We ran DFT-LDA on GeSnSSe (space group Cm) (remark: without LO-TO splitting) and found that its maximum zone-center phonon frequency (no LO-TO splitting) is 281 cm⁻¹.

When AgCuPS₄ (space group I-4) (biaxially strained by -4.5% in the (001) plane, cell otherwise fixed) is calculated with PET-OMAD-S (machine-learned potential) (remark: without LO-TO splitting), the maximum zone-center phonon frequency (no LO-TO splitting) is 539 cm⁻¹.

We ran rVV10 on NiPtAl₂ (space group P4/mmm) (under uniaxial strain of -1.6% in the [001] direction) (remark: without LO-TO splitting) and found that its maximum zone-center phonon frequency (no LO-TO splitting) is 322 cm⁻¹.

We ran DFT (PBEsol) on Ti₂NbSi₃ (space group P-6m2) (remark: without LO-TO splitting) and found that its maximum zone-center phonon frequency (no LO-TO splitting) is 420 cm⁻¹.